alpha-quartz SiO$_{2}$, silicon vacancy, charge -3, spin 1/2, about C1 symmetry | hybrid DFT (HSE06) (remark: HSE06, which gave the structure, may spread the hole too far) | total oxygen spin population 0.99 electrons | total silicon spin population 0.01 electrons
monoclinic ZrO$_{2}$, vacancy–vacancy complex (V$_{Zr}$–V$_{O}$), charge -3, spin 1/2, on the O site with 3 Zr at a mean 2.09 Å, about C1 symmetry | PBEsol on HSE06 geometries | total oxygen spin population 0.29 electrons | total zirconium spin population 0.71 electrons
ZnO, zinc vacancy, charge 0, spin 1, about Cs symmetry | hybrid DFT (HSE06) | total oxygen spin population 1.97 electrons | total zinc spin population 0.03 electrons